Calculated properties

| crystal | space group | case | functional | vacuum work function [eV] |
|---|---|---|---|---|
| ScHfAu4 | P4/mmm | (110)-oriented surface, 9.9 Å thick | HSE06 | 4.55 |
| TiRhP | P-62m | (10-10)-oriented surface, 10.8 Å thick | PBEsol | 3.77 |
| YWN2 | Pnma | (001)-oriented surface, 15.6 Å thick | HISS | 4.22 |
| CaIn3Bi2 | C2/c | (001) surface, 13.4 Å film | HSE06 | 4.02 |
| MoCo5 | P-62m | (10-10)-oriented surface, 3.8 Å thick | r²SCAN | 4.42 |
| Rh2Ni3 | - | (001) film, ≈13-Å-thick layer, film plane {110} in the underlying cubic frame | vdW-DF-cx | 4.44 |
| La2ScGe2 | - | (100) film, about 8 Å thick (on the ordered crystal's own axes), with Y for the outermost La | MS0 | 2.95 |
| Ti2Mo | I4/mmm | (001)-oriented surface, 9.4 Å thick | HSE06 | 3.44 |